wurtzite-phase Al0.67Sc0.33N(0001) layer between two platinum (111) contacts held at the same potential, single-domain film of 8 cation layers, minority cations ordered in zigzag chains, sharp interfaces, fcc Pt electrodes strained to the film lattice; RPBE on r2SCAN+rVV10 geometries (remark: not checked against measurements); out-of-plane electric field in the film (negative when opposite to the polarization) 1.9 MV/cm
a shorted capacitor of polar (Pca21) Hf0.5Zr0.5O2 (001) between W(110) electrodes, 8 cation planes thick, ordered alloy, bcc W strained to fit the film, abrupt single-domain model, polarization counted from cubic fluorite, with Ta in place of all the outermost cations and 1/2 O added for each outermost cation at its top interface, polarized away from the top interface; PBEsol on r2SCAN+rVV10 geometries (remark: not checked against measurements); out-of-plane electric field in the film (negative when opposite to the polarization) 0.1 MV/cm
zero-bias junction of FE Hf0.5Zr0.5O2(001) (Pca2_1) with Ti-terminated TiN(111) on both sides, abrupt monodomain MFM stack, ordered alloy of 6 cation layers, rs-TiN strained to the ferroelectric's lattice, P with respect to cubic fluorite; PBEsol on r2SCAN+rVV10 geometries (remark: not checked against measurements; the film is so thin that its interfaces distort its middle; the film became distorted at an interface); out-of-plane electric field in the film (negative when opposite to the polarization) -2.5 MV/cm
short-circuited Pt(001)/PbTiO3(001)/Pt(001) capacitor with a tetragonal P4mm film, 17 cation planes thick, ending in TiO2, fcc Pt strained to fit the film, abrupt single-domain model, with Nb in place of all the outermost cations at its top interface, polarized toward the top interface; RPBE on r2SCAN+rVV10 geometries (remark: not checked against measurements); out-of-plane electric field in the film (negative when opposite to the polarization) -0.5 MV/cm
short-circuited Mo(110)/Hf0.5Zr0.5O2(001)/Mo(110) capacitor with a polar Pca2_1 film, 8 cation planes thick, ordered alloy, bcc Mo strained to fit the film, abrupt single-domain model, polarization counted from cubic fluorite, with 1/6 O removed for each outermost cation at its top interface, polarized toward the top interface; LDA on r2SCAN+rVV10 geometries (remark: not checked against measurements); out-of-plane electric field in the film (negative when opposite to the polarization) -0.8 MV/cm
short-circuited Mo(110)/ZrO2(001)/Mo(110) capacitor with a polar Pca2_1 film, t = 8 cation planes, Mo (bcc) strained to film, abrupt, single-domain, P relative to Fm-3m fluorite; LDA on r2SCAN+rVV10 geometries (remark: not checked against measurements); out-of-plane electric field in the film (negative when opposite to the polarization) -1.1 MV/cm
a shorted capacitor of tetragonal (P4mm) BaTiO3 (001) between SrO-ended SrRuO3(001) electrodes, 17 cation planes thick, ending in TiO2, cubic perovskite SrRuO3 strained to fit the film, abrupt single-domain model, with Hf in place of all the outermost cations at its top interface, polarized toward the top interface; RPBE on r2SCAN+rVV10 geometries (remark: not checked against measurements; a band edge may be pinned at the Fermi level); out-of-plane electric field in the film (negative when opposite to the polarization) -2.2 MV/cm
short-circuited Ru(0001)/Hf0.5Zr0.5O2(111)/Ru(0001) capacitor with a polar Pca2_1 film, 6 cation planes thick, ordered alloy, hcp Ru strained to fit the film, abrupt single-domain model, polarization counted from cubic fluorite, with 1/2 O added and 1/2 H added for each outermost cation at its top interface, polarized toward the top interface; RPBE on r2SCAN+rVV10 geometries (remark: not checked against measurements; the film became distorted at an interface); out-of-plane electric field in the film (negative when opposite to the polarization) 4.0 MV/cm
a shorted capacitor of monoclinic (P21/c) Hf0.5Zr0.5O2 (001) between Si-ended CoSi2(001) electrodes, 8 cation planes thick, ordered alloy, clamped to the polar phase's lattice, twofold axis a along the polar phase's long axis, fluorite-type CoSi2 strained to fit the film, abrupt single-domain model; RPBE on r2SCAN+rVV10 geometries (remark: not checked against measurements; the electrode is strained by up to 5.1%); absolute value of the out-of-plane field Ez in the film 0.0 MV/cm